| formula | functional | remark | log10 of the rate per molecule in s⁻¹ under 100 Pa of the co-reactant (200 °C) | log10 of the rate per molecule in s⁻¹ under 100 Pa of the co-reactant (300 °C) | log10 of the rate per molecule in s⁻¹ under 100 Pa of the co-reactant (400 °C) |
|---|---|---|---|---|---|
| gas-phase reaction SiH2(NEt2)2 + HF → SiHF(NEt2)2 + H2 | transition-state theory on ωB97M-V//PBE0-D3(BJ) | not checked against measurements; the barrier from the reactants' complex may be much higher | -8.9 | -7.0 | -5.7 |